Calculated properties

Formula & Symmetry & Case & Functional & Result & observed \\
\hline
MoO$_3$-II & - & - & r2SCAN+D4 & energy of formation -2.1 eV per atom & MoO3 (orthorhombic MoO3 type, Pnma): formation enthalpy = -1.955 eV/atom (298 K) \\
Ba$_3$TcN$_3$ & P6$_3$/m & - & r2SCAN+rVV10 & volume 23 Å³ per atom & - \\
Rb$_2$TlSbBr$_6$ & Fm-3m & - & HSE & volume 42 Å³ per atom & - \\
WSBr4 & I4 & gap: HSE06, wavelength: 589, thickness: 500 & an independent-particle absorption spectrum (r2SCAN+D4, shifted to HSE06's gap) & calculated height of the onset of absorption above the band gap 0.10 eV; spread of the onset of absorption between polarisations 0.03 eV; absorption coefficient at 589 nm 0.00 per μm; limiting solar efficiency of a film 500 nm thick 15.1 %; refractive index at 589 nm 2.66; birefringence at 589 nm 0.278 & - \\
Na3Cl & P4/mmm & - & r2SCAN+rVV10 & spin polarisation of the current, negative for the minority spin 0.0 %; root-mean-square Fermi velocity 8.00 10⁵ m/s; lowest plasma frequency of any direction 1.45 eV; resistivity times mean free path 25.5 10⁻¹⁶ Ω m²; resistivity times mean free path, along the best axis 18.0 10⁻¹⁶ Ω m²; resistivity times mean free path, along the worst axis 153.4 10⁻¹⁶ Ω m² & - \\
tetragonal BaNi$_2$As$_2$ & - & - & r2SCAN+rVV10 & width of the hyperbolic range of photon energy 0.00 eV; chroma C* 7; lightness L* 66; redness a* 3; yellowness b* 7; least plasma energy over polarisations 2.86 eV & - \\
LiIn$_3$Br$_6$ & Fm-3m & - & r2SCAN+rVV10 & net moment 0.0 μB per atom & - \\
La2MgSnO6 & R-3 & - & r²SCAN & hole mass in the heaviest direction 2.66 mₑ; holes' distance to the next band at their edge 0.28 eV; electrons' least distance to the next band, among the states near their edge 0.00 eV; holes' least distance to the next band, among the states near their edge 0.08 eV; distance from the electrons' edge to the other spin's 0.00 eV; distance from the holes' edge to the other spin's 0.00 eV & - \\
ordered Mg$_{0.75}$Zn$_{0.25}$O & I4/mmm & - & r²SCAN & holes' distance to the next band at their edge 0.78 eV; electrons' least distance to the next band, among the states near their edge 4.62 eV; holes' least distance to the next band, among the states near their edge 0.70 eV & - \\
ScI$_2$ & P-3m1 & - & r2SCAN+rVV10, for the best-conducting or the mean polarisation & energy of the lowest plasmon for the best-conducting or the mean polarisation 1.63 eV & - \\
LuZrS$_2$ & R-3m & - & r²SCAN & net moment 0.0 μB per atom & - \\
LiYS$_2$ & I4$_1$/amd & - & r²SCAN & energy of formation -2.1 eV per atom & - \\
MgPt$_4$Ga$_4$ & R-3m & - & r²SCAN & energy of formation -0.7 eV per atom & - \\
BiSBr & P4/nmm & - & r2SCAN+rVV10 & density 5.88 g/cm³; cohesive energy 2.87 eV/atom & BiSBr (Pnma): density = 6.83 g/cm³ (298 K, X-ray) \\
Pb$_3$I$_2$Cl$_4$ & R-3m & - & r2SCAN+rVV10 & net moment 0.0 μB per atom & - \\
ordered Hf$_{0.75}$Ti$_{0.25}$O$_2$ & Fmm2 & - & r²SCAN & net moment 0.0 μB per atom & - \\
NaBaH$_3$ & R-3c & - & HSE & calculated band gap 3.9 eV & - \\
Na$_2$RhH$_3$ & Immm & - & r²SCAN & density 3.64 g/cm³; energy above competing phases 51 meV/atom; cohesive energy 2.73 eV/atom; states at Fermi level 0.13 per eV per atom & - \\
CuSi$_2$P$_3$ & Cc & - & r2SCAN+rVV10 & density 3.32 g/cm³; cohesive energy 4.34 eV/atom & - \\
KAlTe$_2$ & I4/mcm & - & HSE & calculated band gap 2.5 eV & - \\
Na$_2$Se$_3$ & Cmc2$_1$ & - & HSE & calculated least direct gap 1.44 eV & - \\
Na$_2$PbCl$_6$ & P312 & - & r²SCAN & volume 27 Å³ per atom & - \\
cesium cadmium fluoride (CsCdF₃) & P6₃/mmc, hexagonal & - & r²SCAN & density 4.64 g/cm³; energy above competing phases 173 meV/atom; cohesive energy 3.43 eV/atom & CsCdF3 (perovskite (cubic), Pm-3m): density = 5.639 g/cm³ (298 K, X-ray) \\
Y3Ni3Ga & Cmcm & - & r2SCAN+rVV10, from the Fermi surface & mean plasma frequency 2.92 eV & - \\